Calculated properties

| formula | space group | case | functional | result |
|---|---|---|---|---|
| Ta8Pt | I4/mmm | - | HSE06 | electronic DOS in a window of about ±0.4 eV centered on the Fermi energy 0.646 states/eV per atom |
| rhombohedral Y2Cr3Al intermetallic | No. 166 | - | PBEsol | electronic DOS in a window of about ±0.4 eV centered on the Fermi energy 1.367 states/eV per atom |
| NbW2SnS8 | P3m1 | Bi substituting for W (site 2 of 2), 1 in 6 | r2SCAN | electronic DOS in a window of about ±0.4 eV centered on the Fermi energy 0.315 states/eV per atom |
| monoclinic MgAg3ZnGa intermetallic | No. 11 | - | r²SCAN+SOC | electronic DOS in a window of about ±0.4 eV centered on the Fermi energy 0.262 states/eV per atom |
| tetragonal Au2Cu2Sn intermetallic | No. 107 | Cd_{Au} (10-fold site), site fraction 1/10 | LDA | electronic DOS in a window of about ±0.4 eV centered on the Fermi energy 0.295 states/eV per atom |
| tetragonal LaY2Pd9 intermetallic | No. 123 | neutral Pd_{i}, 24-atom supercell | HISS | electronic DOS in a window of about ±0.4 eV centered on the Fermi energy 0.199 states/eV per atom |
| monoclinic Y3Cu4Si4 (yttrium copper silicide) | No. 12 | Gd_{Y} (12-fold site), site fraction 1/9 | PBEsol | electronic DOS in a window of about ±0.4 eV centered on the Fermi energy 0.254 states/eV per atom; degree of spin polarisation around EF -1.56 %; net spin magnetisation per cell 7.027 Bohr magnetons; largest local magnetic moment (spin contribution) 6.999 Bohr magnetons |
| monoclinic Au4In3Sn3Sb2 (gold indium tin antimonide) | No. 8 | neutral V_{Au} (next to 5 In and 3 Sb), 36-atom supercell | r2SCAN | electronic DOS in a window of about ±0.4 eV centered on the Fermi energy 0.400 states/eV per atom |